Computed values

hydroxylated monoclinic ZrO2(001), with 7.5 bridging OH per nm², band of the bend of OH bonded to two Zr (mixed with the symmetric Zr-O stretch of OH bonded to two Zr; antisymmetric Zr-O stretch of OH bonded to two Zr; the 4th highest in wavenumber of 4 such; one mode per cell) at the reacting site before the step O-H* + SiMe3(NMe2) → O-SiMe3* + HNMe2, 1.1 nm² cell
functional: r2SCAN+rVV10
remark: such values missed their lab check in r2SCAN+rVV10; less sure, as it couples to atoms that were held
harmonic vibrational frequency: 501 1/cm

α-cristobalite SiO2(101) with 4.9 single silanols per nm², band of the O-H stretch of hydrogen-bonded OH bonded to Si (the lower in wavenumber of 2 such; one mode per cell) at the reacting site after the step O-SiMe3* + ZrCp(NMe2)3 → O-Zr(C5H5)(NMe2)2* + SiMe3(NMe2) (earlier: SiMe3(NMe2) binds at O-H and loses NMe2 as HNMe2), 1.6 nm² cell
functional: r2SCAN+rVV10
remark: such values missed their lab check in r2SCAN+rVV10; the product may have lower forms
harmonic vibrational frequency: 2574 1/cm
ω_harm (D in place of H): 1899 1/cm

uncovered (100) face of copper, gain peak (mostly the antisymmetric C-H stretch of CH3 bonded to Si; the lower in wavenumber of 2 such) in the infrared difference spectrum (after less before, reacting groups only, field normal to the surface, 20 cm-1 line width) of the step SiMe3(NMe2) → SiMe3* + NMe2*, 1.0 nm² cell
functional: r2SCAN+rVV10
remark: such values missed their lab check in r2SCAN+rVV10; the product may have lower forms
harmonic vibrational frequency: 3037 1/cm

amorphous InGaZnO4 with 6.9 OH per nm², band of the Si-H stretch of SiH2 bonded to two O (the lower in wavenumber of 2 such; one mode per cell) at the reacting site after the step O-H* + O-SiH2(NHtBu)* → (O)2SiH2* + tBuNH2 (earlier: SiH2(NHtBu)2 binds at O-H and loses NHtBu as tBuNH2), 1.2 nm² cell
functional: rev-vdW-DF2
remark: such values missed their lab check in r2SCAN+rVV10; one small patch, and a learned potential made the glass; the product may have lower forms
harmonic vibrational frequency: 2043 1/cm

hydroxylated m-HfO2(-111) surface (OH coverage: 2.3 nm⁻² terminal, 2.3 nm⁻² bridging), band of the bend of OH bonded to two Hf (the highest in wavenumber of 3 such; one mode per cell) at the reacting site after the step O-H* + Si2Cl6 → O-Si(SiCl3)Cl2* + HCl (SiCl3 = trichlorosilyl), 1.3 nm² cell
functional: rev-vdW-DF2
remark: such values missed their lab check in r2SCAN+rVV10; the product may have lower forms
harmonic vibrational frequency: 1033 1/cm

OH-terminated α-Al2O3(0001) with 15.3 bridging OH nm⁻², band of the rock of CH3 bonded to C (mixed with the C-C stretch of CH3 bonded to C; 2 modes per cell) at the reacting site after the step O-H* + Ru(EtCp)2 → O-Ru(EtCp)* + EtCpH, 1.4 nm² cell
functional: DFT-PBEsol
remark: such values missed their lab check in r2SCAN+rVV10; the product may have lower forms
harmonic vibrational frequency (intensity-weighted average): 1049 1/cm

β-phase Si3N4 (0001) surface with areal densities of 6.0 NH2/nm² and 6.0 NH/nm², band of the antisymmetric N-H stretch of NH2 bonded to Si (one mode per cell) at the reacting site after the step N-H* + HfI4 → N-HfI3* + HI, 1.5 nm² cell
functional: rev-vdW-DF2
remark: such values missed their lab check in r2SCAN+rVV10; the product may have lower forms
harmonic vibrational frequency: 3482 1/cm

Si(110) with adsorbed H covering the rest of the surface, band of the scissor of BH2 bonded to two Ge (one mode per cell) at the reacting site after the step B2H6(g) → BH3* + BH3(g) (at two bonded surface atoms (bare Ge and bare Ge)), 1.3 nm² cell
functional: rev-vdW-DF2
remark: the product may have lower forms
harmonic vibrational frequency: 1037 1/cm

W(110)-(2×1)-O with O in threefold hollows at half-monolayer coverage, band of the C-H stretch of CH3 bonded to N (mixed with the symmetric C-H stretch of CH3 bonded to Si; the higher in wavenumber of 2 such; one mode per cell) at the reacting site after the step SiMe3(NMe2) → SiMe3* + NMe2*, 1.1 nm² cell
functional: rev-vdW-DF2
remark: such values missed their lab check in r2SCAN+rVV10; the product may have lower forms
harmonic vibrational frequency: 2914 1/cm

zinc-blende InP (space group F-43m), interstitial P, charge +1, Cs symmetry, local vibrational mode: the 2nd highest of 7 found about its light atoms
functional: DFT-r2SCAN
harmonic frequency: 402 1/cm
vibrational wavenumber in the harmonic approximation using a cell with 64 sites and a single k point: 399 1/cm

bixbyite In2O3 (space group Ia-3), C_{O}-F_{O}, charge +1, C1 symmetry, local vibrational mode: the 2nd highest of 3
functional: DFT-r2SCAN
remark: its lab check passed, but had no case like this; may lie within the host's longitudinal optical band
harmonic frequency: 655 1/cm
vibrational frequency in the harmonic approximation with the defect's C labelled as ¹³C rather than ¹²C: 647 1/cm

HfO4Zr (space group Pc), C_{O}-Sr_{Hf}, polar orthorhombic phase, Hf and Zr in alternate (001) planes, charge 0, at a 3-fold site of O, C1 symmetry, local vibrational mode: the only one
functional: RPBE at r2SCAN's lattice
remark: its lab check passed, but had no case like this; the structure may be metastable in r2SCAN
harmonic frequency: 926 1/cm

zincblende ZnS(110) surface with one H2S adsorbed per surface Zn atom and 1/3 of the molecules dissociated to SH + H, band of the less bonded S-H stretch of hydrogen-bonded SH2 bonded to Zn (2 modes per cell) at the reacting site before the step S-H* + MoO2Cl2 → S-MoO2Cl* + HCl, 1.2 nm² cell
functional: r2SCAN+rVV10
harmonic vibrational frequency (intensity-weighted average): 2447 1/cm
ω_harm (D in place of H): 1756 1/cm

hydroxylated hexagonal La2O3(0001), with 10.0 OH per nm², band of the O-H stretch of OH bonded to three La (the higher in wavenumber of 2 such; 3 modes per cell) at the reacting site before the step O-H* + MoO2Cl2 → O-MoO2Cl* + HCl, 1.2 nm² cell
functional: r2SCAN+rVV10
remark: such values missed their lab check in r2SCAN+rVV10; one of several forms of this termination
harmonic vibrational frequency (intensity-weighted average): 3812 1/cm
anharmonicity-corrected wavenumber (Morse model): 3624 1/cm
ω_harm (D in place of H): 2775 1/cm

AlN(10-10), with one OH on each top Al and one H on each top N, gain peak (mostly the antisymmetric deformation of CH3 bonded to Si) in the infrared difference spectrum (after less before, reacting groups only, field normal to the surface, 20 cm-1 line width) of the step O-H* + SiMe3(NMe2) → O-SiMe3* + HNMe2, 0.9 nm² cell
functional: r2SCAN+rVV10
remark: the product may have lower forms
harmonic vibrational frequency: 1466 1/cm

uncovered (0001) face of ruthenium, band of the umbrella of CH3 bonded to C (2 modes per cell) at the reacting site before the step ZnEt* → Zn* + Et* (earlier: ZnEt2 dissociates at its bond to Et), 1.0 nm² cell
functional: DFT-PBEsol
remark: such values missed their lab check in r2SCAN+rVV10
harmonic vibrational frequency (intensity-weighted average): 1334 1/cm

tungstenite (S2W) (space group P63/mmc), N_{S}-Ta_{W}, 2H polytype, at the measured lattice, charge -1, Cs symmetry, local vibrational mode: the 2nd highest of 4, mainly a stretch of Ta-N
functional: DFT-r2SCAN
harmonic frequency: 609 1/cm
harmonic vibrational frequency with the defect's ¹⁴N replaced by ¹⁵N: 589 1/cm

bare Ir(111), band of the antisymmetric N-C stretch of CH3 bonded to N (mixed with the rock of CH3 bonded to N; the higher in wavenumber of 2 such; 3 modes per cell) at the reacting site after the step Hf(NMe2)4 → Hf(NMe2)3* + NMe2*, 1.0 nm² cell
functional: DFT-PBEsol
remark: such values missed their lab check in r2SCAN+rVV10; the product may have lower forms
harmonic vibrational frequency (intensity-weighted average): 1171 1/cm

CuAu-I ordered InGaAs2 (space group P-4m2), vacancy of In next to interstitial H, In and Ga in alternate (001) planes (the real alloy is mostly random), charge -2, Cs symmetry, local vibrational mode: the 3rd highest of 3, a bend or wag of H across its bond to As
functional: RPBE at r2SCAN's lattice
vibrational wavenumber in the harmonic approximation using a cell with 64 sites and a single k point: 453 1/cm

2H-MoS2 (space group P63/mmc), C on S's site next to Ti on Mo's site, 2H polytype, at the measured lattice, charge 0, Cs symmetry, local vibrational mode: the 3rd highest of 3
functional: DFT-HSE06
remark: may lie within the host's longitudinal optical band
harmonic frequency: 516 1/cm

wurtzite GaN (space group P63mc), Al on Ga's site next to Si on Ga's site, charge +1, Cs symmetry, local vibrational mode: the 3rd highest of 9 found about its light atoms, mainly a stretch of N-Si
functional: HSE06 at r2SCAN's lattice
remark: further local modes may be missing; may lie within the host's longitudinal optical band
harmonic frequency: 780 1/cm

θ-TaN(0001), with a full layer of NH in the places of the next N, band of the symmetric Ta-N stretch of NH bonded to three Ta (mixed with the skeletal bend at NH bonded to three Ta; 11 modes per cell), 0.9 nm² cell
functional: r2SCAN+rVV10
remark: such values missed their lab check in r2SCAN+rVV10; an idealized termination
harmonic vibrational frequency (intensity-weighted average): 596 1/cm
ω_harm (D in place of H): 556 1/cm

uncovered (111) face of aluminum, band of the bend of CH bonded to two C (the 6th highest in wavenumber of 6 such; 2 modes per cell) at the reacting site after the step RuCp2 → Ru(C5H5)* + C5H5*, 1.1 nm² cell
functional: DFT-PBEsol
remark: such values missed their lab check in r2SCAN+rVV10; the product may have lower forms
harmonic vibrational frequency (intensity-weighted average): 730 1/cm